DFT results

compound; space group; functional; remark; energy of mixing ΔE_mix (reference states: Y2C3N6 and Y2Si3N6, both in space group C2/m) [meV/atom]
orthorhombic Y2Si2CN6; Immm; r²SCAN; doubtful: the cell and its end members may not have kept one structure; 237.9